DFT results

Q: What does r2SCAN+rVV10 give for a shorted capacitor of tetragonal (P4mm) BaTiO3 (001) between SrO-ended SrRuO3(001) electrodes (17 cation planes thick, ending in TiO2, cubic perovskite SrRuO3 strained to fit the film, abrupt single-domain model, with Zr in place of all the outermost cations at its top interface, polarized toward the top interface, at the interface that the polarization points away from) (remark: not checked against measurements)?
A: The areal density of Ti(film)–O(electrode) contacts is 6.4 per nm², the minimum distance between Ti in the film and O in the electrode is 2.01 angstrom, the average contact length d_avg from titanium in the film to oxygen in the electrode is 2.01 angstrom, the areal density of O(film)–Sr(electrode) contacts is 25.4 per nm², the minimum distance between O in the film and Sr in the electrode is 2.68 angstrom and the average contact length d_avg from oxygen in the film to strontium in the electrode is 2.68 angstrom.